First-principles data

1. AlTlBiAsTe4 (P2/m): PET-OMat-S (machine-learned potential) (remark: doubtful: the cell and its end members may not have kept one structure) excess enthalpy over a mechanical mixture of P2/m Tl2BiAsTe4 and P2/m Al2BiAsTe4 62.83 meV atom⁻¹